Computed values

When Cr at the bcc Mo Σ5 (310)[001] symmetric tilt GB (substituting on the most compressed Mo site, one solute atom per 0.78 nm²) is calculated with r2SCAN (remark: this method missed its lab check), the segregation energy from a substitutional site in bulk Mo (negative if bound) is -0.01 eV.

When Ar at the coincidence-site interface joining Mo(001) to TiN(001) (substituting on the most open Mo site, one solute atom per 0.79 nm², matched at 8:9 surface cells, rotated by 45°, TiN strained by -0.7% and -0.7%) is calculated with r2SCAN (remark: not checked against measurements; an idealized interface, with no sites tried inside the TiN), the segregation energy from a substitutional site in bulk Mo (negative if bound) is -2.80 eV.